Calculated properties

Compound; Space group; Case; Theory; Remark; Result
beta-Si3N4; P63/m; P on Si's site next to a vacancy of N, charge +2, on the N site with 3 Si at 1.73 to 1.74 Å; r2SCAN meta-GGA; such values missed their lab check; "N 1s XPS binding energy shift from the pristine host (initial-state approximation, one atom 3.5 Å away from the defect center) 1.17 eV; N 1s XPS binding energy shift from the pristine host (initial-state approximation, one atom 3.6 Å away from the defect center) 1.15 eV; N 1s XPS binding energy shift from the pristine host (initial-state approximation, one atom 5.1 Å away from the defect center) 2.36 eV"
wurtzite GaN; P63mc; Si on Ga's site next to interstitial F, charge 0; r2SCAN meta-GGA; such values missed their lab check; "N 1s XPS binding energy shift from the pristine host (initial-state approximation, one atom 1.8 Å away from the defect center) 0.03 eV; initial-state N 1s core-level shift (CLS) in binding energy vs. pristine bulk, mean over 2 atoms 1.9 Å from the defect centre -0.04 eV; N 1s XPS binding energy shift from the pristine host (initial-state approximation, one atom 2.7 Å away from the defect center) 0.32 eV; initial-state N 1s BE shift vs. pristine bulk (one atom at 3.0 Å from the defect center, lower-valued of 2 distinct environments there) -0.34 eV; mean N 1s BE shift vs. defect-free bulk in the initial-state approximation (2 atoms 3.0 Å from the defect centre, higher-valued of 2 groups at this distance) -0.26 eV"